Computed values

hybrid DFT (HSE06) run on zinc-blende ZnS in F-43m, As on Zn's site finished: distance from the As atom to its nearest neighbour, S (charge +3) = 2.21 Å, displacement of the As atom from the lattice site (charge +3) = 0.00 Å, distance from the As atom to its nearest neighbour, S (charge +2) = 2.32 Å, displacement of the As atom from the lattice site (charge +2) = 0.04 Å, distance from the As atom to its nearest neighbour, S (charge +1) = 2.37 Å, displacement of the As atom from the lattice site (charge +1) = 0.15 Å